DFT results

[r2SCAN + SOC] CaAuIn2 (#63), structure optimized with r2SCAN, axes chosen so that b > c > a: ballistic-limit conductance per cross-sectional area, current crossing the (111) plane = 0.383 ×10¹⁵ S/m²
[transition-state theory on HSE06-D3(BJ)//r2SCAN+rVV10] non-crystalline SiO2 with 4.1 OH nm⁻², on which O-H* + MoO2Br2 → O-MoO2Br* + HBr has taken place, reaction MoO2Br* + H2 → MoHOBr(OH)*, 1.45 nm² supercell, gas pressure 10 Pa (remark: not checked against measurements; a lower path may exist; one patch of a glass that a learned potential made; the product can fall back, so it assumes a further step that takes 1 s; the slab has a lower form; with estimated vibrations): log10 of the net turnover frequency in s⁻¹ at 150 °C, neglecting competing reactions = -13.6, log10 of the net turnover frequency in s⁻¹ at 250 °C, neglecting competing reactions = -11.1, log10 of the net turnover frequency in s⁻¹ at 350 °C, neglecting competing reactions = -11.0, log10 of the net turnover frequency in s⁻¹ at 450 °C, neglecting competing reactions = -11.1
[r2SCAN+rVV10//PBE0-D3(BJ)] gas-phase reaction SiH3CH3 → CH3 + SiH3 (remark: not checked against measurements): heat of reaction, ΔH, at 298 K = 343.0 kJ/mol
[RPBE//rev-vdW-DF2] CH2CCH2 adsorbed on Si-terminated tetragonal WSi2(112) (remark: the same calculation in rev-vdW-DF2 missed its lab check on binding energies): ΔG of adsorption at 200 °C and a pressure of 10 Pa, harmonic adsorbate model = 0.09 eV, ΔG of adsorption at 300 °C and a pressure of 10 Pa, harmonic adsorbate model = 0.37 eV, ΔG of adsorption at 400 °C and a pressure of 10 Pa, harmonic adsorbate model = 0.64 eV
[HSE06 on r2SCAN geometries] low-density amorphous InGaZnO4 (5.53 g/cm³), H atom (of a hydroxyl; nearest O at 0.999 and 1.74 Å; its O has Ga at 1.94 Å (which has 5 O), In at 2.22 Å (6 O), In at 2.53 Å (6 O)) at interstitial H (charge -1; as a hydroxyl; nearest metals In at 2.5 Å, Ga at 2.6 Å, In at 2.8 Å, In at 2.8 Å and Zn at 2.9 Å) (remark: such values missed their lab check, which had only other elements; a learned potential made the glass; it may ionize in a larger cell; metals trap two of the electrons, and in HSE06 such forms are almost never as stable as charge +1): quadrupolar coupling C_Q(²H) = 0.202 MHz, quadrupole asymmetry parameter η = 0.05
[r2SCAN with semicore states] amorphous phase of In-Ga-Zn-O with 10:1:1 cation stoichiometry, O atom (bonded to 2 In and 1 Zn at 1.92 to 2.11 Å), quenched sample no. 3, free of defects (remark: such values missed their lab check; a learned potential made the glass): ¹⁷O QCC (C_Q) = 5.60 MHz
[scalar-relativistic Hartree-Fock] an isolated pair of neutral Ar and Zn atoms, lowest electronic state found, relative to the separate atoms (remark: not checked against measurements): interaction energy at a separation of 1.1 Å = 56.47 eV, interaction energy at a separation of 1.2 Å = 38.69 eV, interaction energy at a separation of 1.3 Å = 26.62 eV, interaction energy at a separation of 1.4 Å = 18.45 eV, interaction energy at a separation of 1.5 Å = 12.93 eV, interaction energy at a separation of 1.6 Å = 9.213 eV
[DFT (r2SCAN)] Σ11 (113) symmetric tilt grain boundary about the [1-10] axis in fluorite CoSi2, with Mo substituting for Si, segregant areal density 2.13 nm^-2: minimum Mo-Co distance = 2.32 angstrom, minimum Mo-Si distance = 2.58 angstrom, increase in normal expansion over the pure, solute-free grain boundary = 0.04 angstrom
[ωB97M-V//ωB97X-D3(BJ)] dissociative electron ionisation of isolated Rh(PF3)4 (products: Rh(PF3)3, PF3⁺, 2 e⁻) (remark: not checked against measurements): thermochemical threshold E_th(0 K) = 12.62 eV
[transition-state theory on HSE06-D3(BJ)//r2SCAN+rVV10 with a ωB97M-V cluster correction] β-phase Si3N4 (0001) surface functionalized with NH2 at 6.0 groups/nm² and NH at 6.0 groups/nm², etch step (*N)2(*NH)SiF + H2O(g) → (*N)2SiF(OH)···*NH2 (H2O adding across the Si-N back bond (to *NH); biaxially strained by +2%), simulation box with 1.56 nm² in-plane area (remark: r2SCAN+rVV10 missed its lab check on barriers): decadic logarithm of the barrier-crossing frequency per vacant site in s⁻¹ from the gas at 1 Torr and 25 °C = -19.9, decadic logarithm of the barrier-crossing frequency per vacant site in s⁻¹ from the gas at 1 Torr and 250 °C = -10.7, decadic logarithm of the barrier-crossing frequency per vacant site in s⁻¹ from the gas at 1 Torr and 600 °C = -5.7, log10 of the elementary-step rate constant in s⁻¹ from the adsorbed state at T = 25 °C = -16.4, log10 of the elementary-step rate constant in s⁻¹ from the adsorbed state at T = 250 °C = -4.7, log10 of the elementary-step rate constant in s⁻¹ from the adsorbed state at T = 600 °C = 1.4
[r2SCAN+rVV10//rev-vdW-DF2] dissociation of adsorbed HI into adsorbed H and I on Al-terminated Al3Ti(110) (remark: not checked against measurements): reaction energy with each species adsorbed separately = -1.56 eV
[B2GP-PLYP-D3(BJ)//ωB97X-D3(BJ)] gas-phase dissociative ionization e⁻ + Ta(NtBu)H3 → Ta(NtBu)H2⁺ + H + 2 e⁻ (remark: not checked against measurements): thermochemical threshold E_th(0 K) = 10.19 eV
[HISS] V_O in a-In-Zn-O (In:Zn = 1:5), averaged over sites, E_F = CBM, ½O2 reference (remark: a learned potential made the glass; not checked against measurements; some of its traps are shallow in r2SCAN, and may ionise in a larger cell): E_f (q = 0) = 3.95 eV
[r2SCAN ΔSCF on r2SCAN+rVV10 geometries] hydroxylated monoclinic ZrO2(-111), with 4.5 bridging OH per nm², surface O atom (bonded to Zr, and to Zr of the adsorbate; accepting an H bond from O; 0.4 Å above the adsorbate-free surface's top heavy atom) beside the adsorbed product of the step O-Zr(NMe2)3* + O3 → O-Zr(NMe2)2(NMeCH2-OOOH)* (earlier: Zr(NMe2)4 binds at O-H and loses NMe2 as HNMe2), coverage 0.75 per nm² (remark: its lab check passed, but had no case like this; the product may have lower forms): O 1s BE (vs. E_vac of the adsorbate-free surface, one-point calibration to experiment) = 534.44 eV, ΔBE(O 1s) vs. the substrate peak = -0.23 eV, initial-state part of BE(O 1s) − BE(substrate O 1s) = -0.19 eV, relaxation contribution to the O 1s chemical shift with respect to the substrate peak = -0.04 eV
[RPBE on r2SCAN+rVV10 geometries] one Au atom on suspended single-layer 1H-WSe2 with a pair of neighbouring V_Se in the upper face (remark: the same calculation in r2SCAN+rVV10 missed its lab check): E_ads at the most favorable site, referenced to the isolated atom, positive for binding = 1.97 eV, transition-state energy relative to the isolated atom, for passage through the sheet = 2.43 eV, energy of the most strongly bound site measured from the adatom state on the pristine sheet = -1.71 eV, energy relative to an adatom on the pristine sheet at the transition state for passing through = 2.69 eV
[HSE06 on r2SCAN geometries] germanium (#227), O_i at the 30° Shockley partial, Burgers vector 1/6⟨112⟩, line along ⟨110⟩, glide plane (111), core structure: glide set, with its core atoms paired along the line, one defect per 16.1 Å of line (remark: the same calculation in r2SCAN missed its lab check in Si; an electronic state is unsure): dislocation binding energy of the defect with charge 0, positive if attractive = 0.83 eV
[DFT (r2SCAN)] amorphous phase of In-Ga-Zn-O with 4:1:1 cation stoichiometry, In atom (neighbours O at 2.04, 2.07, 2.13 and 2.15 Å; nearest metal Zn at 3.14 Å; 2.51 Å from the defect) at an O vacancy holding one H (charge 0; as H on metal; the missing O was bonded to 1 In and 2 Ga; nearest metals In at 1.9 Å, Zn at 2.0 Å, In at 2.4 Å, In at 2.5 Å and Ga at 3.4 Å) (remark: a learned potential made the glass; the structure isn't a minimum in HSE06; this form is never the stable one in HSE06): integrated s spin density within the atom's PAW sphere = -0.001 electrons, spin-up minus spin-down p occupancy of the atom's PAW sphere = 0.000 electrons, local d spin magnetization in the PAW sphere = 0.004 electrons
[r2SCAN on r2SCAN+rVV10 geometries] BPSG with an atomic ratio B:P:Si = 3:2:14 (modeled as Si28B6P4O75), reaction P-O + HF → P-F + H-O of one molecule with one P-O bond, one typical site, d(P–O) = 1.57 Å, ∠P–O–Si = 134°, attacked P coordination 4 O, leaving O coordination 1 P + 1 Si (remark: not checked against measurements; the glass is a bond-switching model): reactant complex energy with respect to the isolated molecule and the empty glass = -0.51 eV
[DFT (r2SCAN)] F at the Σ3 symmetric tilt boundary with (112) boundary plane and [1-10] tilt axis in fcc Rh, interstitial site of lowest energy, 1 impurity atom per 0.71 nm² (remark: this method missed its lab check): energy change on moving the solute from a substitutional site in bulk Rh to the segregation site = -0.65 eV
[transition-state theory on rev-vdW-DF2//r2SCAN+rVV10] amorphous Al2O3 with 7.2 OH/nm², reaction AlMe3 → AlMe2* + Me* (AlMe3 = trimethylaluminium), 1.11 nm² supercell, gas pressure 10 Pa (remark: this method missed its lab check on sticking probabilities; includes a surface proton's move; one patch of a glass that a learned potential made; other bonds change too; the slab has a lower form; with estimated vibrations): lg(k/s⁻¹) for the reaction starting from the adsorbed state, 250 °C = 6.6
[rev-vdW-DF2//r2SCAN+rVV10] (100)-oriented HfF4 surface, reaction Hf* + F* + Zn(C2H5)2(g) → Hf(C2H5)* + ZnF(C2H5)(g) at a top Hf atom (originally bonded to 6 F), periodic surface cell, 1.52 nm² in area (remark: not checked against measurements): ΔE_rxn for the ligand-uptake step = 0.95 eV
[ωB97M-V/SMD//B3LYP-D4] aqueous cleavage of the Si-O bond of Si(CH(CH3)2)(OH)2-OSiH3 (a cluster model of a low-k film or a silane's monolayer) by F⁻, 3 additional explicit water molecules, 1 M etchant, associative mechanism (remark: this method missed its lab check): Gibbs energy of activation at 25 °C taken as the largest increase from the reactants or any preceding minimum = 70.5 kJ/mol, base-10 logarithm of the per-bond Eyring rate in s⁻¹ at 25 °C and an etchant concentration of 1 mol L⁻¹ = 0.4, decimal logarithm of the second-order Eyring rate coefficient per bond in dm³ mol⁻¹ s⁻¹ at 25 °C and infinite dilution = 0.4
[DD-RSH-CAM] zinc-blende ZnSe, nitrogen incorporated on the selenium sublattice (remark: this method missed its lab check on levels): zero-phonon line for electron capture in charge state 0 = 2.79 eV, structural relaxation energy after a defect of charge 0 captures an electron = 2.06 eV, average vibrational quantum for electron capture by a centre of charge 0 = 14 meV, lower-bound estimate of the Huang–Rhys parameter S for electron trapping in charge state 0 = 148.0, configuration-coordinate crossing-point barrier for electron capture by the 0 charge state = 0.07 eV
[HSE06 on r2SCAN geometries] non-crystalline In2O3, In atom (bonded to 5 O; to 6 O without the defect; 1.93 Å from the defect) at an O vacancy (charge +2; the missing O was bonded to 4 In; nearest metals In at 1.9 Å, In at 2.3 Å, In at 2.6 Å, In at 2.8 Å and In at 3.0 Å) (remark: such values missed their lab check, which had only other elements; a learned potential made the glass): ¹¹⁵In NQCC (C_Q) = 316 MHz